Computed values

According to r2SCAN+rVV10, PdRh3Te8 (C2/m) has a bare plasma frequency ωpl of 4.53 eV, a √⟨v_F²⟩ of 6.56 ×10⁵ m/s, a figure of merit ρ0λ of 16.9 ×10⁻¹⁶ Ω m², a minimum unscreened plasma frequency of 3.73 eV, a largest intraband plasma frequency of 5.01 eV and a resistivity scaling figure of merit ρλ for the best axis of 14.1 ×10⁻¹⁶ Ω m². According to r²SCAN, Y2FeSi2 (yttrium iron silicide) (C2/m, No. 12) has a bare plasma frequency ωpl of 1.13 eV, a √⟨v_F²⟩ of 1.61 ×10⁵ m/s, a figure of merit ρ0λ of 67.6 ×10⁻¹⁶ Ω m², a minimum unscreened plasma frequency of 1.06 eV, a largest intraband plasma frequency of 1.21 eV and a resistivity scaling figure of merit ρλ for the best axis of 57.4 ×10⁻¹⁶ Ω m². According to r²SCAN, La6RhGe2 (lanthanum rhodium germanide) (P-62m, No. 189) has a bare plasma frequency ωpl of 2.22 eV, a √⟨v_F²⟩ of 2.17 ×10⁵ m/s, a figure of merit ρ0λ of 23.9 ×10⁻¹⁶ Ω m², a minimum unscreened plasma frequency of 2.20 eV, a largest intraband plasma frequency of 2.27 eV and a resistivity scaling figure of merit ρλ for the best axis of 23.3 ×10⁻¹⁶ Ω m². According to r²SCAN, the Ta-Fe-Co-Ni compound TaFeCoNi (Pmmm, No. 47) has a bare plasma frequency ωpl of 3.82 eV, a √⟨v_F²⟩ of 4.61 ×10⁵ m/s, a figure of merit ρ0λ of 17.1 ×10⁻¹⁶ Ω m², a minimum unscreened plasma frequency of 3.70 eV, a largest intraband plasma frequency of 3.93 eV and a resistivity scaling figure of merit ρλ for the best axis of 16.4 ×10⁻¹⁶ Ω m².